DFT results

HSE run on SiO2 on Si(001) under 1.5% biaxial tension, Si dangling bond (backed by three Si, a centre of the Pb family) near the interface, 0.9 Å into the Si from interface 1 (remark: one site in one model; this method failed its lab check) finished: transition level above valence band of Si (0/-1) = 0.80 eV, transition level below conduction band of Si (0/-1) = 0.08 eV, transition level above valence band of amorphous SiO2 (0/-1) = 4.31 eV, transition level below conduction band of amorphous SiO2 (0/-1) = 3.16 eV